First-principles data

| crystal | symmetry | theory | result |
|---|---|---|---|
| MgSn$_5$Br$_{12}$ | C2/m | r²SCAN+rVV10 | electrons per atom (filled shells, Sn 5s) 2.0; band centre from the valence band top (filled shells, Sn 5s) -4.97 eV; electrons per atom (filled shells, Sn 5p) 1.4; electrons per atom (filled shells, Br 4p) 5.4; band centre from the valence band top (filled shells, Br 4p) -2.44 eV |
| GdFeSb$_3$ | Pbcm | r2SCAN meta-GGA | electrons per atom (filled shells, Sb 5s) 1.7; band centre from the Fermi level (filled shells, Sb 5s) -9.51 eV; electrons per atom (filled shells, Sb 5p) 3.5; band centre from the Fermi level (filled shells, Sb 5p) -3.10 eV |